Simulation summary

| Formula | Case | Functional | Remark | Result |
|---|---|---|---|---|
| β-Si3N4(0001) with 6.0 NH2 and 6.0 NH per nm² | band of the wag of NH2 bonded to Hf and Si (the 3rd highest in wavenumber of 3 such; one mode per cell) at the reacting site before the step N-H* + N-HfCl3* → (N)2HfCl2* + HCl (earlier: HfCl4 binds at N-H and loses Cl as HCl), 1.5 nm² cell | rev-vdW-DF2 | not checked against measurements; less sure, as it couples to atoms that were held | out-of-plane IR intensity per cell 12 km/mol |
| bare Si(001)-2×1 | band of the twist of SiH2 bonded to C and Si (mixed with the rock of CH3 bonded to Si; one mode per cell) at the reacting site after the step SiH3CH3(g) → SiH2CH3* + H* (at the two atoms of one dimer (bare Si and bare Si)), supercell cross-section 2.4 nm² | r2SCAN+rVV10 | not checked against measurements; the product may have lower forms | out-of-plane IR intensity per cell 0.0 km/mol |
| OH-terminated α-cristobalite SiO2(101) with 4.9 single Si-OH groups per nm² | band of the bend of OH bonded to Al and Si (one mode per cell) at the reacting site after the step O-SiMe3* + AlMe2(OiPr) → O-AlMe(OiPr)* + SiMe4 (earlier: SiMe3(NMe2) binds at O-H and loses NMe2 as HNMe2), supercell cross-section 1.6 nm² | DFT (PBEsol) | not checked against measurements; the product may have lower forms; rough, from few k-points | in-plane IR intensity per cell (x + y) 26 km/mol |
| bare GaAs(110) | band of the As-Si stretch of Si bonded to As and three C (one mode per cell) at the reacting site after the step SiMe3(NMe2) → SiMe3* + NMe2*, supercell cross-section 1.4 nm² | DFT (PBEsol) | not checked against measurements; the product may have lower forms | out-of-plane IR intensity per cell 5.6 km/mol |
| hydroxylated α-Al2O3(0001), with 15.3 bridging OH per nm² | band of the antisymmetric Al-O stretch of O bonded to three Al (one mode per cell) at the reacting site after the step O-SiMe3* + AlMe3 → O-AlMe2* + SiMe4 (earlier: SiMe3(NMe2) binds at O-H and loses NMe2 as HNMe2), 1.4 nm² cell | DFT (PBEsol) | not checked against measurements; the product may have lower forms | out-of-plane IR intensity per cell 98 km/mol |
| NH2/H-terminated AlN(10-10) (one NH2 on each surface Al, one H on each surface N) | band of the N-H stretch of hydrogen-bonded NH bonded to three Al (one mode per cell) at the reacting site after the step N-H* + N-Hf(NH2)3* → (N)2Hf(NH2)2* + NH3 (earlier: HfCl4 binds at N-H and loses Cl as HCl, then NH3 replaces the grafted group's Cl with NH2, releasing HCl (three times)), supercell cross-section 0.9 nm² | r2SCAN+rVV10 | not checked against measurements; the product may have lower forms | out-of-plane IR intensity per cell 24 km/mol |
| amorphous InGaZnO4 with a surface OH density of 6.9 nm⁻² | band of the bend of OH bonded to Al and In (the lower in wavenumber of 2 such; 2 modes per cell) at the reacting site after the step O-H* + AlMe3 → O-AlMe2* + CH4, supercell cross-section 1.2 nm² | DFT (PBEsol) | not checked against measurements; one small patch, and a learned potential made the glass; the product may have lower forms; less sure, as it couples to atoms that were held | out-of-plane IR intensity per cell 1.7 km/mol |
| hydroxylated (-111) face of monoclinic-phase HfO2 with singly coordinated OH at 2.3 nm⁻² and bridging OH at 2.3 nm⁻² | band of the Si-Cl stretch of Cl bonded to Si (mixed with the skeletal bend at Si bonded to three Cl and two O; one mode per cell) at the reacting site after the step O-H* + SiCl4 → O-SiCl3* + HCl, supercell cross-section 1.3 nm² | r2SCAN+rVV10 | not checked against measurements; the product may have lower forms | out-of-plane IR intensity per cell 22 km/mol |
| bare Ru(0001) surface | band of the torsion of CH3 bonded to three Ru (one mode per cell) at the reacting site before the step Me* → CH2* + H* (earlier: Me is adsorbed alone), supercell cross-section 1.0 nm² | DFT (PBEsol) | not checked against measurements | out-of-plane IR intensity per cell 0.0 km/mol |
| bare Rh(111) | band of the skeletal bend at CH bonded to two C and Rh (the 2nd highest in wavenumber of 3 such; 2 modes per cell) at the reacting site after the step RuCp2 → Ru(C5H5)* + C5H5*, 1.0 nm² cell | rev-vdW-DF2 | not checked against measurements; the product may have lower forms | out-of-plane IR intensity per cell 0.0 km/mol |
| bare Mo(110) surface | band of the bend of CH bonded to two C and Mo (the 3rd highest in wavenumber of 3 such; 2 modes per cell) at the reacting site after the step C5H5* → C5H4* + H* (earlier: Cp is adsorbed alone), supercell cross-section 1.1 nm² | DFT (PBEsol) | not checked against measurements; the product may have lower forms | out-of-plane IR intensity per cell 17 km/mol |
| bare Au(111) | band of the rock of CH3 bonded to N (the highest in wavenumber of 4 such; one mode per cell) at the reacting site after the step SiMe3(NMe2) → SiMe3* + NMe2*, 1.2 nm² cell | r2SCAN+rVV10 | not checked against measurements; the real surface's full reconstruction is left out; the product may have lower forms | out-of-plane IR intensity per cell 0.3 km/mol |
| otherwise H-saturated Ge(110) surface | band of the Ge-H stretch of GeH bonded to three Ge (2 modes per cell) beside the reacting site before the step H2S(g) → SH* + H* (at two bonded surface atoms (bare Ge and bare Ge)), supercell cross-section 1.4 nm² | r2SCAN+rVV10 | not checked against measurements | out-of-plane IR intensity per cell 36 km/mol |
| bare Ir(111) surface | band of the symmetric C-H stretch of CH3 bonded to Pt (3 modes per cell) at the reacting site after the step Pt(MeCp)Me3 → C9H15Pt* + H* (Pt(MeCp)Me3 dissociates at a C-H bond of the ring's methyl), supercell cross-section 1.0 nm² | DFT (PBEsol) | not checked against measurements; the product may have lower forms | out-of-plane IR intensity per cell 22 km/mol |
| clean Si0.25Ge0.75(001)-(2×1) surface | band of the Si-H stretch of SiH bonded to two Ge and Si (one mode per cell) at the reacting site after the step SiH3CH3(g) → SiH2CH3* + H* (at the two atoms of one dimer (bare Si and bare Si)), supercell cross-section 2.5 nm² | r2SCAN+rVV10 | not checked against measurements; the product may have lower forms | out-of-plane IR intensity per cell 13 km/mol |